Computed values

| formula | space group | case | theory | remark | specific surface energy [J/m²] |
|---|---|---|---|---|---|
| TaW<sub>5</sub> intermetallic | C2/m | (110) face, 6.0 Å slab | r2SCAN+SOC | doubtful: it includes the strain energy of another functional's geometry | 4.04 |